First-principles data

At the PET-OMAD-S (machine-learned potential) level, BaHg (Pm-3m) (remark: without LO-TO splitting) shows a maximum zone-center phonon frequency (no LO-TO splitting) of 73 cm-1.